First-principles data

With PET-OMAD-S (machine-learned potential), we obtain for cubic GaAl3As4 (P-43m) a volume of 23 Å³/atom.